ωB97M-V/SMD//B3LYP-D4 with no outer waters run on [Co(C7H6N2)(OH)(H2O)3]⁺ cation in water, trigonal bipyramidal, quartet, ligand bound by 1 ring N, protonated at ring N; ligand, in any protonation state: benzimidazole finished: Co–N(ring) WBI = 0.25, WBO(Co–OH) = 0.40, smallest Wiberg bond order among the Co–OH2 bonds = 0.11, largest Wiberg index between cobalt and any aqua ligand = 0.17
hybrid DFT (HSE06) run on α-Ge, Be(Ge), ground-state configuration in each charge state finished: isotropic elastic dipole in charge state -2 with the Fermi level at the VBM (positive for lattice expansion) = -4.4 eV
hybrid DFT (HSE06) run on NH-decorated oxygen vacancy close to the a-SiO2/a-InGaZnO4 interface in model 2, 0.5 Å into the a-InGaZnO4 from interface 1 (remark: one site in one model; includes a wider rearrangement of the stack; a lower structure may be missing; the passivant doesn't stay bonded at the defect; an unsure charge correction; not checked against measurements) finished: binding energy relative to an isolated NH radical (positive if bound) with the Fermi level at the valence band maximum of amorphous InGaZnO4 = 7.33 eV
r2SCAN ΔSCF on r2SCAN+rVV10 geometries run on hydroxylated bixbyite Y2O3(111), with 3.1 bridging OH per nm², C atom (in C2H6Al; bonded to 3 H and Al; C-Al 1.97 Å) of the adsorbed product of the step O-H* + AlMe3 → O-AlMe2* + CH4, coverage 0.52 per nm² (remark: not checked against measurements; the product may have lower forms) finished: C 1s XPS chemical shift vs. gas-phase Al(CH3)3 (its C bonded to 3 H and Al) = -2.48 eV, initial-state contribution to ΔEB(C 1s), referenced to the C site with one Al and 3 H neighbors in Al(CH3)3(g) = -1.52 eV, C 1s CLS final-state contribution (ref. C bonded to 3 H and Al, gaseous TMA) = -0.96 eV
PBEsol on r2SCAN geometries run on Mo3Si (Pm-3n), Ru on Si's site, rich limits set by the pure elements or spontaneous vacancies, ignoring other compounds (remark: not checked against measurements) finished: solution energy of Ru under Mo-rich conditions, relative to bulk Ru = 0.48 eV, solution energy of Ru under Si-rich conditions, relative to bulk Ru = 1.96 eV
PBE0-D3(BJ)/SMD//B3LYP-D4 run on aqueous cleavage of the Si-H bond of SiH(NH2)2-H (a cluster model of hydrogen-rich nitride or polysilazane) by F⁻, with 3 extra explicit water molecules and 1 M etchant, via an associative route (remark: this method missed its lab check) finished: Gibbs free energy barrier at 25 °C (largest rise from the reactants or any preceding minimum) = 79.6 kJ/mol, log10(k_Eyring/s⁻¹) per bond at 25 °C with 1 mol/L etchant = -1.2
r2SCAN+rVV10 run on HF-treated amorphous InGaZnO4 (bare before treatment, 3.4 HF/nm² adsorbed), reaction HF(g) → HF(surface, split or whole), 1.16 nm^2 surface supercell (remark: not checked against measurements; a rebuilt layer, which a real surface needn't reach; one patch of a glass that a learned potential made) finished: average reaction energy from zero to this coverage = -2.02 eV, coverage-averaged reaction energy, 1.7 nm⁻² → this coverage = -2.08 eV
hybrid DFT (HSE06) run on ZrSiO4 (I4_1/amd, No. 141), V(O)-V(O) pair, charge -1, spin 1/2, about C2 symmetry, nucleus: O with 1 Si at 1.61 Å and 2 Zr at 2.21 to 2.24 Å, 2.24 Å from the atom with the most spin, mean of 2 alike (remark: this charge is never the stable one) finished: ¹⁷O A_iso = 3.86 MHz, axial component of the ¹⁷O hyperfine tensor, (A∥ − A_iso)/2 = -1.77 MHz, net spin within the atom's Voronoi cell = 0.033 electrons, s-projected spin magnetization within the atom's PAW sphere = -0.001 electrons, site-projected net spin of p character (PAW sphere) = 0.003 electrons
HSE06 ΔSCF run on Al2O3 on In0.5Ga0.5As(001) (As-term.), Ga atom (bonded to 3 As at 2.41 to 2.45 Å; 3.5 Å from the defect's centre; 2.9 Å into the In0.5Ga0.5As from the interface) at an As dangling bond (backed by one As, one Ga and one In) with O in place of the As (charge 0; 1.5 Å into the In0.5Ga0.5As from the interface) in a stack (remark: atoms' shifts narrowly missed their lab check; one small model of the interface; the alloy is an ordered stand-in) finished: EB(Ga 2p) − ⟨EB⟩(Ga 2p inside defect-free In0.5Ga0.5As) = 0.37 eV
DFT-PBEsol run on Si-site Al at the (111) twin boundary in NiSi (MnP structure type), areal solute density 1/1.14 nm⁻² (remark: not checked against measurements; the cut leaves faces that lie above the crystal's plain ones) finished: Rice-Wang ΔW_sep per solute, most favorable free-surface site on either side of the fracture (< 0 embrittling) = -0.28 eV
r2SCAN+rVV10//rev-vdW-DF2 run on elementary step Al(C2H5)3* → Al(C2H5)2* + C2H5* on NiAl(110) (Al/Ni termination) precovered with 0.6 N,N'-diisopropylacetamidinate per nm², 1.64 nm² cell, iPr-amd: N,N'-diisopropylacetamidinate (remark: the same calculation in rev-vdW-DF2 missed its lab check on clean surfaces' barriers) finished: activation barrier relative to the adsorbed reactant = 0.28 eV, Ea,app (from the gas-phase reactant) = -1.19 eV
r2SCAN on HSE06 geometries run on wurtzite ZnO (P6_3mc, No. 186), N(O)-Ag(Zn) pair, charge -1, spin 1/2, about C3v symmetry, nucleus: Ag with 1 N at 2.14 Å and 3 O at 2.25 to 2.26 Å, part of the defect, 2.14 Å from the atom with the most spin (remark: transition-metal guests' couplings missed their lab check; the orbital term is left out, and may be large) finished: isotropic ¹⁰⁷Ag hf constant = -20.8 MHz, b(¹⁰⁷Ag) (A∥ = a + 2b) = -25.2 MHz
PBE0-D3(BJ)/SMD//B3LYP-D4 run on the aqueous reaction SiF3(N(CH3)2) + H3PO4 → CH3(NHCH3) + SiF3(OP(O)(OH)2), undissociated molecules at 1 mol/L in pure water, no explicit solvent (remark: checked against only a few measurements) finished: ΔrG(25 °C) = -22.6 kJ/mol
HSE06 ΔSCF on r2SCAN geometries run on low quartz (SiO2), Li(i)-Ge(Si) pair, charge -1, atom: Li with 4 O at 1.74 to 2.18 Å, part of the defect (remark: such values missed their lab check, which had only other elements) finished: Li 1s core-level binding energy shift relative to interstitial Li in charge state +1 = -4.17 eV
DD-PBE0 on HSE06 geometries run on HfSiO4 (I4_1/amd, No. 141), F(O)-Al(Si) pair, charge -1, spin 1/2, about Cs symmetry, nucleus: O with 1 Si at 1.63 Å and 2 Hf at 2.11 to 2.25 Å, 4.35 Å from the atom with the most spin, mean of 2 alike (remark: this charge is never the stable one) finished: ¹⁷O A_iso = -2.28 MHz, axial component of the ¹⁷O hyperfine tensor, (A∥ − A_iso)/2 = -0.16 MHz, net spin within the atom's Voronoi cell = 0.001 electrons
ωB97M-V/SMD//B3LYP-D4 run on the aqueous cleavage of the Si-N bond of Si(OH)3-NHSiH3 (a cluster model of silicon nitride) by HF, 6 further explicit waters, etchant at 1 mol/L, associative path (remark: this method missed its lab check) finished: reactant complex (RC) electronic energy relative to infinitely separated reactants = -52.0 kJ/mol, electronic energy of TS1 (Si–F bond formation) relative to the isolated reactants = -35.5 kJ/mol, ΔE_elec of the intermediate (adduct) vs. separated reactants = -95.1 kJ/mol, electronic energy of the silicon–nitrogen bond cleavage transition state (TS2) referenced to the infinitely separated reactants = -72.8 kJ/mol, relative electronic energy of the product complex (separated reactants set to zero) = -110.0 kJ/mol
HSE06 on r2SCAN geometries run on amorphous In-Ga-Zn oxide (In:Ga:Zn = 1:4:1), O atom (bonded to 2 In and 2 Ga; 2.65 Å from the defect) at an O vacancy with one H 3.1 Å away (charge -1; as H on metal; the missing O was bonded to 3 Ga; the metals nearest to the vacant site are Ga at 1.6 Å, Ga at 2.3 Å, Ga at 2.6 Å, Ga at 3.0 Å and Zn at 3.2 Å) (remark: such values missed their lab check; a learned potential made the glass; it may ionize in a larger cell; metals trap two of the electrons, and in HSE06 such forms are almost never as stable as charge +1; includes a lasting rearrangement of the glass) finished: ¹⁷O quadrupolar coupling constant C_Q = 2.74 MHz
ωB97M-V//r2SCAN+rVV10 run on crystalline HfF4 (C2/c), etch reaction HfF4(s) + 2 H2O(g) → HfF2(OH)2(g) + 2 HF(g) (remark: only r2SCAN+rVV10 has a lab check's verdict) finished: ΔE_overall per atom removed = 3.72 eV
r2SCAN ΔSCF on r2SCAN+rVV10 geometries run on bare monoclinic HfO2(001), Cl atom (in Cl3Si; bonded to Si; one of 2 alike) of reacted SiCl4 (split into Cl3Si (on Hf and O) and Cl (on Hf)), coverage 0.95 per nm² (remark: its lab check passed, but had no case like this; the surface is metastable, as it has a lower form; includes a rearrangement of the slab; other products may be lower) finished: Cl 2p3/2 binding energy (referenced to the vacuum level of the adsorbate-free surface, calibrated to one measured line) = 206.03 eV
DFT (LDA) run on P42/nmc tetragonal Hf0.5Zr0.5O2, Sr on 6.25% of cation sites, compensating O vacancies on 3.12% of O sites, epitaxially strained to the (111) plane of the polar phase at -2% biaxial strain, in its own lowest-energy orientation, single Hf15Zr15Sr2O62 SQS (remark: the same calculation in r2SCAN+rVV10 missed its lab check; the tetragonal cell is distorted, and is tetragonal only on average) finished: film energy relative to the polar orthorhombic phase (Pca2_1) film = -45.8 meV per formula unit
r2SCAN+rVV10 run on a 4-layer stack of GaS in AbbA CaaC AccA CbbC stacking, sites lettered from the bottom, anions in capitals finished: interlayer distance between the facing atomic planes of layers 1 and 2 from the bottom = 3.187 Å, interlayer distance between the facing atomic planes of layers 2 and 3 from the bottom = 3.204 Å, interlayer distance between the facing atomic planes of layers 3 and 4 from the bottom = 3.187 Å
optB86b-vdW run on bilayer of α-In2Se3-type In2Te3 (fourfold side up) on α-In2Se3-type In2Te3 (fourfold side down) in AbBcA CaBbC stacking, site order: bottom to top, uppercase = anion (remark: not checked against measurements; a layer's own planes slip at some shifts, so it may keep its form only by symmetry) finished: frequency of the shearing vibration between rigid layers = 10.3 cm⁻¹, layer-breathing mode (LBM) frequency for rigid layers = 19.5 cm⁻¹
HSE06 on r2SCAN+rVV10 geometries run on t-ZrO2 (P42/nmc) with 3.12% N on the anion sites and 1.56% compensating O vacancies (per O site), clamping: polar-phase (111) plane at 0% biaxial strain, orientation: lowest in energy for this phase, cell: Zr32O61N2 (remark: not checked against measurements) finished: energy of the highest filled state with respect to the polar Pca2_1 film's, with the anions as the alignment reference = 0.20 eV, conduction band minimum relative to that of the polar Pca21 film (aligned at the anions) = 0.54 eV
HSE06+rVV10 on r2SCAN+rVV10 geometries run on single V atom on freestanding 1T-TiS2 monolayer with one S vacancy in the top S layer (remark: not checked against measurements; a trap on the path costs more to leave; assumes that the spin changes freely) finished: through-sheet diffusion barrier from above, starting at the landing site = 1.33 eV, through-layer migration barrier for an atom landing on the lower face, relative to its landing site = 1.85 eV
ωB97M-V/C-PCM//B3LYP-D4 run on aqueous-phase scission of the silicon–oxygen bond in SiF3-OSi(OH)3 (a molecular model for SiO2) by the OH⁻ ion, with 4 extra explicit water molecules and 1 M etchant, via an associative route (remark: this method missed its lab check) finished: Gibbs free energy barrier at 25 °C (largest rise from the reactants or any preceding minimum) = 65.1 kJ/mol, log10(k_Eyring/s⁻¹) per bond at 25 °C with 1 mol/L etchant = 1.4
DFT (r2SCAN) run on monoclinic ZrO2 (P21/c), interstitial C, net spin 1 μB at charge -1 and 0 μB at charge -2, in a metastable form at charge -1 (remark: one charge is never the lowest (negative U); this method missed its lab check) finished: (−/2−) thermodynamic transition level above the valence band edge = 2.50 eV, (−/2−) thermodynamic transition level below the conduction band edge = 1.65 eV
hybrid DFT (HSE06) run on wurtzite GaN (P63mc), In on Ga's site next to Mn on Ga's site, charge 0, spin 2, about Cs symmetry, nucleus: N with 3 Ga at 1.94 Å and 1 Mn at 2.03 Å, 2.03 Å from the atom with the most spin finished: site-projected net spin of p character (PAW sphere) = 0.026 electrons
DD-PBE0 + transition-state theory with r2SCAN prefactors run on amorphous indium hafnium oxide (In:Hf = 5:1 in atomic ratio) with interstitial hydrogen, sample #5, 155 atoms (remark: a learned potential made the glass; the activation energy is too high, to judge by measurements on In-Ga-Zn oxides) finished: activation energy of the defect diffusion coefficient, charge +1, 100–400 °C = 1.01 eV, log10 of the frequency factor D0 for diffusion in cm²/s, charge +1, 100–400 °C = -1.5
r2SCAN-D4/SMD//B3LYP-D4 with no outer waters run on the aqueous conversion of [Ta(C2O4)3(H2O)2]⁻ (dodecahedral, singlet, ligand bound by 6 carboxyl O) to [Ta(C2HO4)(C2O4)2(OH)]⁻ (pentagonal bipyramidal, singlet, ligand bound by 6 carboxyl O, protonated at carboxyl O), balanced by liquid water; ligand, in any protonation state: oxalate (remark: not checked against measurements) finished: ΔG° at 25 °C = -8.4 kJ/mol
r2SCAN+rVV10//rev-vdW-DF2 run on reaction Ru(dmpd)2(g) + 7/6 O2(g) → Ru(s) + 11/6 Hdmpd(g) + 7/6 CO2(g), Hdmpd: 2,4-dimethyl-1,3-pentadiene, dmpd: 2,4-dimethylpentadienyl (remark: this method missed its lab check, putting depositions too far uphill) finished: ΔE_rxn (electronic) = -5.49 eV, ΔG_rxn (200 °C, each gas at 1 bar) = -6.46 eV, ΔG_rxn (300 °C, each gas at 1 bar) = -6.67 eV, ΔG_rxn (400 °C, each gas at 1 bar) = -6.87 eV
DFT (r2SCAN) run on alpha-Al2O3 (R-3c, No. 167), Zr(Al)-Ge(Al) pair, charge 0, atom: Zr with 6 O at 2.05 to 2.14 Å and 1 Ge at 2.55 Å, part of the defect finished: ground-state Bader charge of Zr = 2.50 e
HISS run on anatase TiO2 (I4_1/amd, No. 141), Fe(Ti), total spin moment of 4 μB in the +2 charge state and 3 μB in the +1 charge state (remark: the same atoms are lower as another defect; the spin is unsure; a lower electronic state was found; from an extrapolated curve; such barriers missed their lab check, and real ones can be far lower) finished: Eb,n (classical, CC diagram, q = +2 before capture) = 0.69 eV